Relaxed structures from a DFT study of the reaction O-Zr(NEtMe)2(OH)* + H2O → O-Zr(NEtMe)(OH)2* + HNEtMe (co-reactant's ligand exchange; following O-H* + Zr(NEtMe)4 → O-Zr(NEtMe)3* + HNEtMe and then O-Zr(NEtMe)3* + H2O → O-Zr(NEtMe)2(OH)* + HNEtMe; the grafted Zr is bonded to one O and one OH of the surface) on α-cristobalite SiO2(101) with 4.9 single silanols per nm²

They can include metastable forms, forms that only their symmetry keeps from distorting, and reference structures, such as a clean host or a free molecule. Many lattices were held, and may come from another functional. Learned potentials proposed many of the starting structures, and made any amorphous part.

A slab (6 C, 34 H, 2 N, 66 O, 32 Si and 1 Zr atoms), relaxed in r2SCAN+rVV10 with the first 40 atoms held:
141
Lattice="12.8567 0 0 -2.0524 12.6918 0 0 0 27.5" pbc="T T F"
H 7.08 2.814 6
H 3.353 5.987 6
H -0.375 9.16 6
H 8.755 12.333 6
H 1.73 0.184 6.474
H 10.859 3.357 6.474
H 7.132 6.53 6.474
H 3.405 9.703 6.474
O 5.86 1.102 7.332
O 2.133 4.275 7.332
O 11.262 7.448 7.332
O 7.535 10.621 7.332
Si 6.589 2.542 7.355
Si 2.862 5.715 7.355
Si -0.866 8.888 7.355
Si 8.264 12.061 7.355
Si 2.254 0.295 7.843
O 9.267 0.518 7.773
Si 11.383 3.467 7.843
O 5.539 3.691 7.773
Si 7.656 6.64 7.843
O 1.812 6.864 7.773
Si 3.929 9.813 7.843
O 10.941 10.037 7.773
O 0 2.816 7.898
O 9.129 5.989 7.898
O 5.402 9.162 7.898
O 1.675 12.335 7.898
Si 5.232 0.017 8.345
O 2.383 1.84 8.29
Si 1.505 3.19 8.345
O 11.512 5.013 8.29
Si 10.634 6.363 8.345
O 7.785 8.186 8.29
Si 6.907 9.536 8.345
O 4.058 11.358 8.29
O 7.806 2.577 8.414
O 4.078 5.75 8.414
O 0.351 8.923 8.414
O 9.481 12.096 8.414
Si 5.382 4.895 8.844
Si 1.651 8.063 8.848
Si 10.772 11.236 8.846
Si 9.108 1.719 8.853
O 10.409 2.676 8.864
O 6.681 5.854 8.863
O 2.951 9.023 8.866
O -0.773 12.184 8.871
O 5.206 0.629 9.842
O 1.557 3.802 9.838
O 10.702 7.022 9.814
O 6.905 10.185 9.831
O 5.224 4.302 10.333
O 1.476 7.441 10.328
O 10.494 10.644 10.322
O 8.931 1.148 10.354
O 9.309 5.28 11.168
Si 4.642 0.425 11.342
O 0.209 2.08 11.291
Si 0.945 3.52 11.302
Si 10.056 6.712 11.251
O 5.498 8.547 11.294
Si 6.313 9.945 11.314
O 1.823 11.694 11.432
O -0.122 4.69 11.638
O 9.002 7.875 11.616
O 3.632 1.626 11.736
Si 5.768 4.547 11.838
O -0.284 10.105 11.817
Si 11.101 10.763 11.813
O 5.331 11.141 11.76
Si 9.493 1.338 11.864
Si 1.989 7.632 11.85
O 10.959 0.687 12.027
O 7.232 3.903 12.061
O 3.465 7.014 12.078
O 5.91 6.12 12.175
O 2.103 9.196 12.227
O 9.634 2.903 12.254
Si 8.777 4.267 12.322
O -1.592 12.306 12.265
O 5.881 0.512 12.373
Si 12.503 1.009 12.376
O 2.103 3.599 12.43
O 11.215 6.72 12.381
Si 4.996 7.439 12.364
O 7.528 9.911 12.384
Si 1.187 10.522 12.353
Si -0.327 5.851 12.745
Si 3.469 2.817 12.833
O 4.724 3.829 12.823
O 0.951 6.837 12.809
Si 8.815 9.011 12.755
O 10.123 9.965 12.834
Si 5.113 12.333 12.836
O 8.472 0.596 12.866
O 8.974 4.998 13.773
O -0.147 1.62 13.866
O 5.124 8.014 13.883
O 1.103 10.965 13.893
H 9.874 4.955 14.129
O -0.661 5.174 14.195
H 8.679 7.344 14.221
H 6.02 8.219 14.184
O 8.498 8.293 14.185
O 4.815 11.738 14.313
H 0.52 1.149 14.413
O 3.42 2.292 14.357
H -0.278 4.303 14.353
H 2.709 7.975 14.623
H 2.685 1.731 14.711
H 4.191 12.28 14.849
H 1.127 8.604 15.107
H 4.677 1.162 15.389
H 3.667 10.113 15.395
O 1.861 0.511 15.456
C 2.017 8.075 15.46
H -1.008 10.379 15.722
Zr 1.272 11.703 15.701
O 4.855 0.293 15.793
H 1.71 7.069 15.758
H 1.413 0.756 16.274
N 3.107 10.164 16.252
C 2.694 8.784 16.607
H 10.713 8.498 16.783
C -0.982 10.315 16.825
H -0.397 8.224 16.886
H 3.583 8.216 16.916
H 4.337 11.691 17.05
C -1.215 8.864 17.227
H 11.023 10.93 17.167
C 3.992 10.693 17.309
N 0.271 10.901 17.294
H 2.031 8.864 17.474
H 4.856 10.035 17.46
H 3.432 10.743 18.247
H -1.3 8.764 18.312
C 0.408 10.959 18.729
H 1.276 11.567 19.004
H 0.543 9.969 19.189
H -0.478 11.417 19.2

A slab (6 C, 34 H, 2 N, 66 O, 32 Si and 1 Zr atoms), relaxed in r2SCAN+rVV10 with the first 40 atoms held:
141
Lattice="12.8567 0 0 -2.0524 12.6918 0 0 0 27.5" pbc="T T F"
H 7.08 2.814 6
H 3.353 5.987 6
H -0.375 9.16 6
H 8.755 12.333 6
H 1.73 0.184 6.474
H 10.859 3.357 6.474
H 7.132 6.53 6.474
H 3.405 9.703 6.474
O 5.86 1.102 7.332
O 2.133 4.275 7.332
O 11.262 7.448 7.332
O 7.535 10.621 7.332
Si 6.589 2.542 7.355
Si 2.862 5.715 7.355
Si -0.866 8.888 7.355
Si 8.264 12.061 7.355
Si 2.254 0.295 7.843
O 9.267 0.518 7.773
Si 11.383 3.467 7.843
O 5.539 3.691 7.773
Si 7.656 6.64 7.843
O 1.812 6.864 7.773
Si 3.929 9.813 7.843
O 10.941 10.037 7.773
O 0 2.816 7.898
O 9.129 5.989 7.898
O 5.402 9.162 7.898
O 1.675 12.335 7.898
Si 5.232 0.017 8.345
O 2.383 1.84 8.29
Si 1.505 3.19 8.345
O 11.512 5.013 8.29
Si 10.634 6.363 8.345
O 7.785 8.186 8.29
Si 6.907 9.536 8.345
O 4.058 11.358 8.29
O 7.806 2.577 8.414
O 4.078 5.75 8.414
O 0.351 8.923 8.414
O 9.481 12.096 8.414
Si 1.652 8.066 8.85
Si 9.109 1.721 8.851
O 10.407 2.68 8.865
Si 5.377 4.888 8.852
O 6.677 5.85 8.866
O 2.956 9.021 8.867
Si 10.78 11.238 8.853
O -0.774 12.193 8.865
O 5.222 0.669 9.821
O 1.52 3.857 9.808
O 10.66 7.01 9.822
O 6.9 10.173 9.832
O 5.192 4.284 10.339
O 1.473 7.48 10.347
O 10.575 10.657 10.347
O 8.954 1.139 10.353
O 0.12 2.161 11.235
O 9.177 5.366 11.227
Si 4.562 0.429 11.277
Si 0.866 3.599 11.254
Si 9.982 6.771 11.261
O 5.468 8.535 11.301
Si 6.26 9.95 11.293
O 1.767 11.682 11.25
O 3.546 1.626 11.648
O -0.186 4.783 11.585
O 8.972 7.986 11.595
O 5.253 11.159 11.663
Si 9.457 1.383 11.876
Si 5.674 4.489 11.872
Si 1.93 7.677 11.884
Si 11.095 10.857 11.871
O 7.152 3.891 12.123
O -0.297 10.223 12.067
O 10.918 0.771 12.16
O 9.56 2.953 12.226
O 5.8 6.068 12.202
O 3.408 7.08 12.167
O -1.632 12.421 12.247
O 2.051 9.236 12.297
O 5.774 0.486 12.358
Si 12.479 1.123 12.388
O 2.039 3.67 12.356
Si 8.691 4.307 12.361
O 11.136 6.775 12.397
Si 4.965 7.43 12.377
O 7.439 9.98 12.4
Si 1.232 10.658 12.406
Si -0.403 5.899 12.741
Si 8.759 9.109 12.744
Si 5.045 12.353 12.735
O 8.394 0.615 12.832
Si 3.317 2.77 12.792
O 4.635 3.725 12.843
O 0.878 6.887 12.826
O 10.039 10.088 12.835
O -0.112 1.796 13.845
O 8.911 4.975 13.832
O 1.516 11.264 13.838
O 5.217 8.017 13.889
H 2.614 9.213 14.125
H 0.813 1.789 14.153
O 2.898 2.153 14.213
H 9.818 4.934 14.169
O -0.756 5.183 14.16
H 6.147 8.063 14.165
O 8.385 8.395 14.164
O 4.705 11.765 14.232
H -0.328 4.34 14.355
H 8.828 7.566 14.379
H 3.572 1.636 14.762
H 5.403 11.444 14.813
H 3.92 8.923 14.881
O 3.038 9.325 14.995
H -0.451 9.427 15.099
H 5.511 1.286 15.174
H -0.423 11.894 15.3
O 4.716 0.856 15.504
H 10.787 10.028 15.494
Zr 2.562 11.509 15.632
C -1.048 9.921 15.872
H 5.883 9.3 16.145
C -0.449 11.284 16.21
H -1.079 9.266 16.747
N 0.899 11.206 16.773
H -1.105 11.811 16.922
N 4.055 11.135 17.057
H 6.562 0.491 17.247
C 5.788 9.331 17.237
H 5.942 12.142 17.261
H 3.648 9.114 17.368
H 5.954 8.319 17.615
C 4.409 9.852 17.644
H 6.592 9.964 17.619
C 4.887 12.211 17.575
C 0.882 10.816 18.173
H 0.45 9.816 18.325
H 1.897 10.808 18.574
H 4.375 9.93 18.745
H 4.888 12.216 18.677
H 0.286 11.523 18.77

A slab (6 C, 34 H, 2 N, 66 O, 32 Si and 1 Zr atoms), relaxed in r2SCAN+rVV10 with the first 40 atoms held:
141
Lattice="12.8567 0 0 -2.0524 12.6918 0 0 0 27.5" pbc="T T F"
H 7.08 2.814 6
H 3.353 5.987 6
H -0.375 9.16 6
H 8.755 12.333 6
H 1.73 0.184 6.474
H 10.859 3.357 6.474
H 7.132 6.53 6.474
H 3.405 9.703 6.474
O 5.86 1.102 7.332
O 2.133 4.275 7.332
O 11.262 7.448 7.332
O 7.535 10.621 7.332
Si 6.589 2.542 7.355
Si 2.862 5.715 7.355
Si -0.866 8.888 7.355
Si 8.264 12.061 7.355
Si 2.254 0.295 7.843
O 9.267 0.518 7.773
Si 11.383 3.467 7.843
O 5.539 3.691 7.773
Si 7.656 6.64 7.843
O 1.812 6.864 7.773
Si 3.929 9.813 7.843
O 10.941 10.037 7.773
O 0 2.816 7.898
O 9.129 5.989 7.898
O 5.402 9.162 7.898
O 1.675 12.335 7.898
Si 5.232 0.017 8.345
O 2.383 1.84 8.29
Si 1.505 3.19 8.345
O 11.512 5.013 8.29
Si 10.634 6.363 8.345
O 7.785 8.186 8.29
Si 6.907 9.536 8.345
O 4.058 11.358 8.29
O 7.806 2.577 8.414
O 4.078 5.75 8.414
O 0.351 8.923 8.414
O 9.481 12.096 8.414
Si 1.653 8.066 8.85
Si 9.109 1.721 8.851
O 10.407 2.68 8.865
Si 5.377 4.889 8.853
O 6.678 5.85 8.865
O 2.956 9.021 8.867
Si 10.78 11.238 8.854
O -0.774 12.193 8.865
O 5.223 0.672 9.82
O 1.522 3.854 9.81
O 10.658 7.012 9.822
O 6.904 10.17 9.832
O 5.192 4.288 10.341
O 1.477 7.477 10.347
O 10.572 10.659 10.347
O 8.953 1.14 10.353
O 0.11 2.166 11.237
O 9.171 5.372 11.229
O 1.758 11.687 11.241
Si 4.557 0.432 11.273
Si 0.865 3.601 11.255
Si 9.979 6.776 11.261
O 5.466 8.54 11.308
Si 6.259 9.954 11.291
O 3.544 1.632 11.643
O -0.183 4.79 11.582
O 8.972 7.993 11.596
O 5.252 11.167 11.645
Si 9.451 1.386 11.877
Si 5.67 4.496 11.875
Si 1.928 7.681 11.884
Si 11.09 10.862 11.872
O 7.148 3.897 12.129
O -0.302 10.228 12.068
O 10.911 0.775 12.166
O 9.554 2.957 12.225
O 5.795 6.074 12.208
O 3.406 7.091 12.181
O -1.638 12.426 12.246
O 2.046 9.244 12.287
O 5.766 0.484 12.358
Si 12.473 1.128 12.39
O 2.033 3.666 12.363
Si 8.687 4.312 12.363
O 11.134 6.778 12.396
Si 4.965 7.438 12.389
O 7.436 9.987 12.4
Si 1.226 10.666 12.4
Si -0.404 5.903 12.739
Si 8.755 9.114 12.746
Si 5.039 12.352 12.726
O 8.385 0.619 12.832
Si 3.316 2.769 12.793
O 4.63 3.73 12.844
O 0.875 6.894 12.826
O 10.035 10.094 12.84
O -0.117 1.799 13.847
O 8.911 4.979 13.834
O 1.516 11.275 13.83
O 5.219 8.029 13.899
H 2.614 9.211 14.074
H 0.806 1.786 14.158
O 2.908 2.146 14.215
H 9.82 4.938 14.169
O -0.758 5.182 14.156
H 6.149 8.092 14.17
O 8.377 8.399 14.164
O 4.706 11.74 14.215
H -0.329 4.341 14.352
H 8.816 7.567 14.377
H 3.582 1.626 14.76
H 5.427 11.443 14.781
H 3.89 8.91 14.881
O 3.005 9.313 14.961
H 5.522 1.267 15.167
H -0.426 9.315 15.18
H -0.451 11.794 15.258
O 4.732 0.835 15.505
H 10.799 9.909 15.531
Zr 2.557 11.488 15.628
C -1.039 9.838 15.922
C -0.466 11.227 16.195
H 7.012 0.279 16.77
H -1.067 9.228 16.829
N 0.884 11.201 16.76
H 6.14 11.645 16.935
H -1.131 11.773 16.883
N 4.085 11.072 17.011
H 5.27 9.319 17.057
H 3.54 9.089 17.335
C 5.152 12.019 17.275
C 4.38 9.755 17.559
C 0.873 10.882 18.178
H 5.264 12.249 18.343
H 0.493 9.87 18.381
H 1.883 10.95 18.585
H 0.236 11.588 18.732
C 4.631 9.725 19.064
H 5.544 10.259 19.34
H 4.74 8.692 19.404
H 3.797 10.178 19.606

A slab (6 C, 34 H, 2 N, 66 O, 32 Si and 1 Zr atoms), relaxed in r2SCAN+rVV10 with the first 40 atoms held:
141
Lattice="12.8567 0 0 -2.0524 12.6918 0 0 0 27.5" pbc="T T F"
H 7.08 2.814 6
H 3.353 5.987 6
H -0.375 9.16 6
H 8.755 12.333 6
H 1.73 0.184 6.474
H 10.859 3.357 6.474
H 7.132 6.53 6.474
H 3.405 9.703 6.474
O 5.86 1.102 7.332
O 2.133 4.275 7.332
O 11.262 7.448 7.332
O 7.535 10.621 7.332
Si 6.589 2.542 7.355
Si 2.862 5.715 7.355
Si -0.866 8.888 7.355
Si 8.264 12.061 7.355
Si 2.254 0.295 7.843
O 9.267 0.518 7.773
Si 11.383 3.467 7.843
O 5.539 3.691 7.773
Si 7.656 6.64 7.843
O 1.812 6.864 7.773
Si 3.929 9.813 7.843
O 10.941 10.037 7.773
O 0 2.816 7.898
O 9.129 5.989 7.898
O 5.402 9.162 7.898
O 1.675 12.335 7.898
Si 5.232 0.017 8.345
O 2.383 1.84 8.29
Si 1.505 3.19 8.345
O 11.512 5.013 8.29
Si 10.634 6.363 8.345
O 7.785 8.186 8.29
Si 6.907 9.536 8.345
O 4.058 11.358 8.29
O 7.806 2.577 8.414
O 4.078 5.75 8.414
O 0.351 8.923 8.414
O 9.481 12.096 8.414
Si 1.653 8.066 8.849
Si 9.109 1.721 8.851
O 10.407 2.68 8.865
Si 5.377 4.889 8.853
O 6.678 5.85 8.865
O 2.955 9.021 8.867
Si 10.779 11.237 8.854
O -0.774 12.192 8.865
O 5.229 0.673 9.82
O 1.52 3.854 9.809
O 10.66 7.011 9.822
O 6.903 10.171 9.833
O 5.192 4.287 10.341
O 1.48 7.473 10.345
O 10.563 10.658 10.346
O 8.955 1.139 10.353
O 0.112 2.167 11.241
O 9.172 5.372 11.227
O 1.752 11.692 11.226
Si 4.558 0.432 11.272
Si 0.865 3.602 11.256
Si 9.981 6.775 11.26
O 5.471 8.537 11.309
Si 6.263 9.95 11.293
O 3.549 1.634 11.643
O -0.181 4.793 11.583
O 8.974 7.993 11.593
O 5.255 11.16 11.655
Si 9.454 1.387 11.876
Si 5.672 4.494 11.875
Si 1.93 7.684 11.882
Si 11.087 10.86 11.868
O 7.15 3.895 12.126
O -0.306 10.221 12.052
O 10.914 0.775 12.166
O 9.557 2.957 12.224
O 5.796 6.072 12.208
O 3.408 7.097 12.186
O -1.636 12.423 12.241
O 2.049 9.252 12.269
O 5.764 0.472 12.362
Si 12.476 1.126 12.391
O 2.037 3.671 12.36
Si 8.689 4.311 12.361
O 11.133 6.778 12.397
Si 4.968 7.436 12.391
O 7.441 9.984 12.402
Si 1.219 10.669 12.383
Si -0.401 5.907 12.74
Si 8.759 9.111 12.747
Si 5.043 12.349 12.73
O 8.386 0.621 12.829
Si 3.317 2.771 12.793
O 4.633 3.73 12.844
O 0.875 6.901 12.825
O 10.039 10.091 12.843
O -0.111 1.791 13.85
O 8.911 4.98 13.832
O 1.506 11.284 13.81
O 5.229 8.025 13.9
H 2.668 9.266 13.994
H 0.812 1.776 14.161
O 2.907 2.149 14.214
H 9.818 4.935 14.171
O -0.753 5.189 14.158
H 6.16 8.078 14.169
O 8.381 8.391 14.163
O 4.724 11.747 14.229
H -0.315 4.354 14.362
H 8.817 7.556 14.372
H 3.595 1.632 14.748
H 5.446 11.399 14.764
H 3.895 8.949 14.873
O 3.017 9.367 14.899
H 5.558 1.284 15.085
H -0.499 11.684 15.071
O 4.772 0.86 15.442
H -0.351 9.229 15.382
H 10.836 9.779 15.619
Zr 2.561 11.517 15.598
C -1.005 9.827 16.026
C -0.511 11.27 16.084
H 6.908 0.293 16.723
N 0.825 11.397 16.671
H -1.218 11.881 16.667
H -1.015 9.366 17.017
H 3.472 8.224 17.05
N 3.967 11.098 17.111
H 5.999 11.733 17.261
C 4.97 12.12 17.381
H 2.162 9.158 17.771
C 3.198 8.839 17.909
H 5.174 9.671 18.086
C 4.128 10.029 18.086
C 0.763 11.461 18.122
H 4.898 12.493 18.415
H 1.766 11.552 18.545
H 0.177 12.333 18.451
H 0.294 10.568 18.562
H 3.243 8.205 18.797
H 3.972 10.452 19.095

A slab (6 C, 34 H, 2 N, 66 O, 32 Si and 1 Zr atoms), relaxed in r2SCAN+rVV10 with the first 40 atoms held:
141
Lattice="12.8567 0 0 -2.0524 12.6918 0 0 0 27.5" pbc="T T F"
H 7.08 2.814 6
H 3.353 5.987 6
H -0.375 9.16 6
H 8.755 12.333 6
H 1.73 0.184 6.474
H 10.859 3.357 6.474
H 7.132 6.53 6.474
H 3.405 9.703 6.474
O 5.86 1.102 7.332
O 2.133 4.275 7.332
O 11.262 7.448 7.332
O 7.535 10.621 7.332
Si 6.589 2.542 7.355
Si 2.862 5.715 7.355
Si -0.866 8.888 7.355
Si 8.264 12.061 7.355
Si 2.254 0.294 7.843
O 9.266 0.518 7.774
Si 11.383 3.467 7.843
O 5.539 3.691 7.774
Si 7.656 6.64 7.843
O 1.812 6.864 7.774
Si 3.929 9.813 7.843
O 10.942 10.037 7.774
O 0 2.816 7.898
O 9.129 5.989 7.898
O 5.402 9.162 7.898
O 1.675 12.335 7.898
Si 5.232 0.017 8.345
O 2.383 1.84 8.29
Si 1.505 3.19 8.345
O 11.512 5.013 8.29
Si 10.634 6.363 8.345
O 7.785 8.186 8.29
Si 6.907 9.536 8.345
O 4.058 11.358 8.29
O 7.806 2.577 8.414
O 4.078 5.75 8.414
O 0.351 8.923 8.414
O 9.48 12.096 8.414
Si 9.1 1.718 8.847
Si 5.383 4.894 8.848
Si 1.652 8.063 8.85
O 10.41 2.667 8.87
O 6.681 5.854 8.865
O 2.953 9.023 8.866
Si 10.78 11.238 8.856
O -0.775 12.195 8.866
O 5.227 0.674 9.823
O 1.507 3.789 9.846
O 10.68 7.016 9.819
O 6.939 10.195 9.819
O 8.842 1.132 10.329
O 5.234 4.313 10.348
O 1.487 7.438 10.33
O 10.588 10.659 10.352
O 9.322 5.294 11.236
O 5.502 8.512 11.208
Si 4.595 0.446 11.29
Si 0.91 3.592 11.332
Si 10.046 6.742 11.272
Si 6.293 9.92 11.264
O 1.751 11.732 11.28
O 0.158 2.168 11.446
O 8.982 7.907 11.621
O 5.263 11.106 11.646
O 3.619 1.663 11.701
O -0.105 4.806 11.661
Si 9.438 1.298 11.823
Si 1.993 7.689 11.848
O 10.891 0.615 11.889
Si 5.775 4.547 11.858
Si -1.752 10.836 11.881
O 7.24 3.918 12.102
O 3.464 7.066 12.111
O 2.126 9.265 12.141
O -0.279 10.207 12.064
O 9.601 2.852 12.226
O 5.889 6.116 12.216
Si 5.007 7.461 12.345
O -1.648 12.389 12.306
O 5.815 0.47 12.364
Si 12.364 1.041 12.421
O 2.119 3.688 12.407
Si 8.797 4.245 12.36
O 11.204 6.799 12.398
O 7.459 9.927 12.385
Si 1.261 10.617 12.365
Si 8.775 9.056 12.747
Si 5.06 12.285 12.724
O 8.414 0.539 12.835
Si 3.44 2.842 12.802
O 4.743 3.796 12.843
Si -0.326 5.955 12.789
O 0.952 6.948 12.84
O 10.063 10.025 12.828
O 9.03 4.892 13.838
O 5.232 8.14 13.815
O 1.529 11.169 13.836
O 12.204 1.537 13.94
H 6.148 8.118 14.132
H 9.946 4.873 14.158
O -0.664 5.31 14.236
O 8.4 8.368 14.18
O 4.689 11.64 14.199
O 3.157 2.295 14.3
H -0.047 2.151 14.401
H 8.841 7.539 14.397
H 5.051 10.769 14.416
H -0.037 4.67 14.629
H 2.558 8.57 14.707
H 3.892 1.819 14.81
H 1.815 2.978 15.028
H -1.066 10.631 15.117
H 5.838 1.289 15.232
H 2.033 0.209 15.34
O 0.914 3.292 15.307
H 10.607 11.925 15.369
O 4.987 0.946 15.521
Zr 2.494 11.637 15.518
C 2.306 8.374 15.753
C -1.432 11.37 15.836
H 2.138 7.3 15.853
H 1.362 8.882 15.983
C -0.305 12.319 16.229
H 0.851 3.117 16.251
H 4.352 8.303 16.408
N 3.64 10.274 16.535
C 3.427 8.846 16.662
H 11.022 10.837 16.701
N 0.881 11.651 16.758
H 1.379 0.363 16.967
H 5.723 10.293 16.962
H 4.892 11.842 17.182
C 4.777 10.755 17.293
H 3.196 8.594 17.712
H -0.069 10.209 18.003
C 0.67 11.023 18.043
H 4.671 10.546 18.368
H 1.609 10.601 18.408
H 0.311 11.751 18.789

A slab (3 C, 25 H, 1 N, 66 O, 32 Si and 1 Zr atoms), relaxed in r2SCAN+rVV10 with the first 40 atoms held:
128
Lattice="12.8567 0 0 -2.0524 12.6918 0 0 0 27.5" pbc="T T F"
H 7.08 2.814 6
H 3.353 5.987 6
H -0.375 9.16 6
H 8.755 12.333 6
H 1.73 0.184 6.474
H 10.859 3.357 6.474
H 7.132 6.53 6.474
H 3.405 9.703 6.474
O 5.86 1.102 7.332
O 2.133 4.275 7.332
O 11.262 7.448 7.332
O 7.535 10.621 7.332
Si 6.589 2.542 7.355
Si 2.862 5.715 7.355
Si -0.866 8.888 7.355
Si 8.264 12.061 7.355
Si 2.254 0.295 7.843
O 9.267 0.518 7.773
Si 11.383 3.467 7.843
O 5.539 3.691 7.773
Si 7.656 6.64 7.843
O 1.812 6.864 7.773
Si 3.929 9.813 7.843
O 10.941 10.037 7.773
O 0 2.816 7.898
O 9.129 5.989 7.898
O 5.402 9.162 7.898
O 1.675 12.335 7.898
Si 5.232 0.017 8.345
O 2.383 1.84 8.29
Si 1.505 3.19 8.345
O 11.512 5.013 8.29
Si 10.634 6.363 8.345
O 7.785 8.186 8.29
Si 6.907 9.536 8.345
O 4.058 11.358 8.29
O 7.806 2.577 8.414
O 4.078 5.75 8.414
O 0.351 8.923 8.414
O 9.481 12.096 8.414
Si 9.109 1.721 8.851
O 10.408 2.679 8.865
Si 5.378 4.892 8.852
O 6.68 5.85 8.864
Si 1.651 8.063 8.851
O 2.953 9.021 8.866
Si 10.778 11.237 8.851
O -0.775 12.191 8.866
O 5.232 0.676 9.818
O 1.528 3.83 9.825
O 10.666 7.017 9.818
O 6.907 10.17 9.833
O 1.469 7.452 10.336
O 10.546 10.654 10.339
O 8.95 1.145 10.355
O 5.198 4.314 10.351
O 9.191 5.36 11.211
O 1.735 11.712 11.229
Si 4.559 0.442 11.267
O 0.101 2.161 11.262
Si 0.872 3.587 11.275
Si 9.985 6.771 11.252
O 5.454 8.544 11.302
Si 6.261 9.947 11.29
O 3.558 1.651 11.635
O -0.158 4.792 11.6
O 8.965 7.977 11.585
O 5.264 11.168 11.649
Si 9.438 1.386 11.883
Si 5.678 4.532 11.883
Si 1.934 7.691 11.869
Si 11.072 10.843 11.86
O -0.318 10.202 12.022
O 7.153 3.924 12.133
O 10.896 0.764 12.172
O 9.551 2.955 12.238
O 5.8 6.104 12.243
O 3.401 7.072 12.152
O 2.068 9.262 12.188
O -1.65 12.406 12.243
Si 1.213 10.632 12.333
O 5.756 0.482 12.363
Si 12.458 1.106 12.396
O 2.026 3.629 12.405
Si 8.697 4.32 12.359
O 11.137 6.777 12.389
Si 4.942 7.461 12.399
O 7.435 9.968 12.405
Si -0.391 5.921 12.74
Si 8.75 9.087 12.746
Si 5.031 12.347 12.729
O 8.363 0.631 12.833
Si 3.349 2.774 12.799
O 4.636 3.762 12.845
O 0.874 6.925 12.826
O 10.032 10.068 12.837
O 8.93 5.009 13.82
O 1.436 11.249 13.785
O -0.135 1.753 13.868
O 5.157 8.085 13.899
H 0.785 1.734 14.177
O 3.012 2.125 14.234
H 9.84 4.967 14.153
O -0.748 5.214 14.165
H 6.078 8.09 14.201
O 8.392 8.351 14.156
O 4.685 11.721 14.209
H 8.757 7.469 14.299
H -0.298 4.389 14.38
H 5.165 10.947 14.528
H 3.706 1.639 14.758
H -1.118 10.909 15.056
H 3.998 9.088 15.466
Zr 2.47 11.396 15.473
O 4.815 0.713 15.63
H 5.65 1.188 15.614
O 3.638 9.878 15.886
H 10.696 12.098 15.855
H 2.225 0.153 16.002
C -1.375 11.355 16.02
C -0.144 12.006 16.642
H 11.072 10.571 16.66
N 0.987 11.098 16.811
H -0.029 9.408 17.602
H -0.4 12.46 17.613
C 0.8 10.091 17.833
H 1.707 9.491 17.931
H 0.586 10.553 18.809

A slab (3 C, 25 H, 1 N, 66 O, 32 Si and 1 Zr atoms), relaxed in r2SCAN+rVV10 with the first 40 atoms held:
128
Lattice="12.8567 0 0 -2.0524 12.6918 0 0 0 27.5" pbc="T T F"
H 7.08 2.814 6
H 3.353 5.987 6
H -0.375 9.16 6
H 8.755 12.333 6
H 1.73 0.184 6.474
H 10.859 3.357 6.474
H 7.132 6.53 6.474
H 3.405 9.703 6.474
O 5.86 1.102 7.332
O 2.133 4.275 7.332
O 11.262 7.448 7.332
O 7.535 10.621 7.332
Si 6.589 2.542 7.355
Si 2.862 5.715 7.355
Si -0.866 8.888 7.355
Si 8.264 12.061 7.355
Si 2.254 0.295 7.843
O 9.267 0.518 7.773
Si 11.383 3.467 7.843
O 5.539 3.691 7.773
Si 7.656 6.64 7.843
O 1.812 6.864 7.773
Si 3.929 9.813 7.843
O 10.941 10.037 7.773
O 0 2.816 7.898
O 9.129 5.989 7.898
O 5.402 9.162 7.898
O 1.675 12.335 7.898
Si 5.232 0.017 8.345
O 2.383 1.84 8.29
Si 1.505 3.19 8.345
O 11.512 5.013 8.29
Si 10.634 6.363 8.345
O 7.785 8.186 8.29
Si 6.907 9.536 8.345
O 4.058 11.358 8.29
O 7.806 2.577 8.414
O 4.078 5.75 8.414
O 0.351 8.923 8.414
O 9.481 12.096 8.414
Si 9.109 1.721 8.851
O 10.408 2.679 8.865
Si 5.379 4.892 8.852
O 6.679 5.851 8.864
Si 1.651 8.062 8.851
O 2.952 9.021 8.866
Si 10.778 11.237 8.852
O -0.773 12.19 8.867
O 5.229 0.668 9.821
O 1.534 3.834 9.823
O 10.668 7.018 9.817
O 6.9 10.174 9.832
O 5.203 4.31 10.349
O 1.469 7.443 10.333
O 10.546 10.664 10.344
O 8.947 1.145 10.353
O 9.195 5.363 11.212
Si 4.571 0.448 11.278
O 0.125 2.151 11.253
Si 0.883 3.584 11.273
Si 9.992 6.772 11.254
O 5.456 8.551 11.307
Si 6.263 9.955 11.295
O 1.754 11.715 11.278
O 3.566 1.657 11.635
O -0.158 4.78 11.6
O 8.976 7.98 11.589
O 5.267 11.172 11.67
Si 9.45 1.388 11.876
Si 5.689 4.53 11.879
Si 1.941 7.676 11.865
Si 11.079 10.844 11.864
O -0.311 10.198 12.009
O 10.91 0.763 12.147
O 7.162 3.919 12.131
O 3.409 7.06 12.142
O 9.566 2.957 12.229
O 5.815 6.104 12.23
O 2.075 9.248 12.182
Si 1.217 10.612 12.349
O -1.638 12.404 12.261
O 5.777 0.51 12.361
Si 12.469 1.107 12.39
O 2.038 3.637 12.402
Si 8.706 4.318 12.357
O 11.147 6.774 12.387
Si 4.948 7.455 12.393
O 7.445 9.972 12.401
Si -0.386 5.91 12.739
Si 8.758 9.091 12.748
Si 5.042 12.363 12.741
O 8.384 0.635 12.837
Si 3.358 2.78 12.799
O 4.645 3.767 12.845
O 0.884 6.91 12.824
O 10.042 10.07 12.844
O 8.939 5.002 13.821
O 1.416 11.177 13.828
O -0.146 1.774 13.856
O 5.158 8.066 13.899
H 0.763 1.73 14.195
O 3.017 2.13 14.231
H 9.85 4.961 14.151
O -0.744 5.203 14.163
H 6.08 8.082 14.2
O 8.393 8.358 14.158
O 4.682 11.772 14.228
H 8.769 7.482 14.312
H -0.312 4.364 14.364
H 5.147 11.002 14.58
H 3.678 1.6 14.75
H -0.463 12.253 15.192
H 4.084 9.097 15.298
Zr 2.447 11.309 15.514
H 5.599 1.077 15.61
O 4.75 0.63 15.671
O 3.727 9.848 15.791
C -0.523 12.568 16.24
H 0.515 0.244 16.412
H 2.221 0.708 16.397
N 1.1 10.829 16.971
H -0.981 10.628 17.055
C -0.217 11.415 17.178
H 0.562 8.957 17.804
H 2.305 9.294 17.771
C 1.323 9.744 17.918
H -0.302 11.76 18.222
H 1.26 10.11 18.954
